Task: estimate the optB88-vdW+U result for substitutional In on the Zn site (InZn) in rhombohedral CdZnTe2 (No. 160) (1 in 7) (remark: doubtful).
Answer: net spin magnetization integrated over the cell 0.003 Bohr magnetons and maximum site-projected spin moment 0.000 Bohr magnetons

Task: estimate the HISS result for Gd substituting for Y (14-fold site) in La2Y2O (P4/mmm) (1 in 12).
Answer: net spin magnetization integrated over the cell 7.287 Bohr magnetons and maximum site-projected spin moment 7.142 Bohr magnetons

Task: estimate the PBEsol result for substitutional Zn on the Al site (ZnAl) (site 1 of 3) in rhombohedral Ga2Al3N5 (No. 160) (1 in 21) (remark: doubtful: the moment doesn't fit the electron count, so bands are partly filled on this k-mesh).
Answer: net spin magnetization integrated over the cell 0.537 Bohr magnetons and maximum site-projected spin moment 0.072 Bohr magnetons

Q: What does r2SCAN+D3(BJ) give for a neutral Y monovacancy (VY) in rhombohedral Y2Sc4AlN7 (No. 166) (42-atom cell) (remark: doubtful)?
A: The net spin magnetization integrated over the cell is 0.000 Bohr magnetons and the maximum site-projected spin moment is 0.000 Bohr magnetons.

Q: What does r2SCAN+D3(BJ) give for Al substituting for Cd in Rb2CdSbH (P21/m) (1 in 6)?
A: The net spin magnetization integrated over the cell is 1 Bohr magnetons and the maximum site-projected spin moment is 0.048 Bohr magnetons.

Q: What does PBEsol give for O substituting for N in Cr3PtN (R-3m) (1 in 7) (remark: doubtful: the cells may be in different spin or electronic states, so their differences needn't come from the stated change)?
A: The net spin magnetization integrated over the cell is 4.883 Bohr magnetons.

Task: estimate the r2SCAN result for Ti substituting for Sc (site 1 of 3) in Sc3GaAl4N8 (Cm) (1 in 6).
Answer: net spin magnetization integrated over the cell 1 Bohr magnetons and maximum site-projected spin moment 0.642 Bohr magnetons

Task: estimate the PBEsol result for neutral Ga on the P site (GaP) (site 4 of 4) in rhombohedral GaAl6P4As3 (No. 160) (42-atom cell) (remark: doubtful: the moment doesn't fit the electron count, so bands are partly filled on this k-mesh).
Answer: net spin magnetization integrated over the cell 1.75 Bohr magnetons and maximum site-projected spin moment 0.274 Bohr magnetons

Q: What does r2SCAN give for a neutral Sb monovacancy (VSb) (site 4 of 4) in monoclinic Al8PAs3Sb4 (No. 6) (32-atom cell) (remark: doubtful)?
A: The net spin magnetization integrated over the cell is 0.333 Bohr magnetons and the maximum site-projected spin moment is 0.044 Bohr magnetons.

Task: estimate the r2SCAN+rVV10 result for substitutional Al on the Fe site (AlFe) in rhombohedral Ba3FeO4 (No. 167) (1 in 4) (remark: doubtful: the moment doesn't fit the electron count, so bands are partly filled on this k-mesh).
Answer: net spin magnetization integrated over the cell 12.41 Bohr magnetons and maximum site-projected spin moment 3.220 Bohr magnetons

Task: estimate the r2SCAN+D3(BJ) result for a neutral Al monovacancy (VAl) (site 2 of 4) in orthorhombic GaAl7As8 (No. 38) (64-atom cell).
Answer: net spin magnetization integrated over the cell 3 Bohr magnetons and maximum site-projected spin moment 0.325 Bohr magnetons

Q: What does BEEF-vdW give for substitutional Sn on the P site (SnP) in chalcopyrite-type CuPN2 (1 in 10)?
A: The net spin magnetization integrated over the cell is 1 Bohr magnetons and the maximum site-projected spin moment is 0.095 Bohr magnetons.

Task: estimate the r2SCAN result for substitutional Ru on the Ge site (RuGe) (6-fold site) in tetragonal Ge3N4 (No. 141) (1 in 12).
Answer: net spin magnetization integrated over the cell 2 Bohr magnetons

Q: What does mBEEF give for substitutional Ni on the Cr site (NiCr) in trigonal RbMgCrF6 (No. 149) (1 in 6) (remark: doubtful: the moment doesn't fit the electron count, so bands are partly filled on this k-mesh)?
A: The net spin magnetization integrated over the cell is 16.66 Bohr magnetons and the maximum site-projected spin moment is 2.849 Bohr magnetons.

Q: What does r2SCAN give for substitutional Ge on the As site (GeAs) in a sheet of AsP (6.25% Ge)?
A: The net spin magnetization integrated over the cell is 1 Bohr magnetons and the maximum site-projected spin moment is 0.204 Bohr magnetons.

Task: estimate the MS0 result for substitutional W on the Zr site (WZr) in Ruddlesden-Popper Ba2ZrO4 (1 in 5).
Answer: net spin magnetization integrated over the cell 2 Bohr magnetons